Computed values

| Crystal | Symmetry | Case | Theory | Remark | Median energy of optical transitions [eV] |
|---|---|---|---|---|---|
| InSbSSe2 | P3m1 | +0.5% uniaxial strain along [11-20] | r2SCAN+rVV10 | - | 3.416 |
| orthorhombic silicon disulfide | - | - | rev-vdW-DF2 | doubtful: it relaxed to a cell whose proportions differ from the given one's by over 8% | 6.946 |
| tetragonal Na₂HCl | P4/mmm | - | MS0 | - | 8.478 |
| HfZrTi2O8 | P-42m | - | r2SCAN meta-GGA | - | 6.813 |
| orthorhombic SnSr₃F₂ | Cmcm | pressure: 1 GPa | DFT (PBEsol) | - | 2.116 |
| MgAl2SnO6 | P-3m1 | at 3 GPa | SCAN+rVV10 | - | 10.44 |
| monoclinic Cu₂SiSe₃ | Cc | - | r2SCAN meta-GGA | - | 3.839 |
| monoclinic PdGeS₃ | C2/m | - | DFT-LDA | - | 3.862 |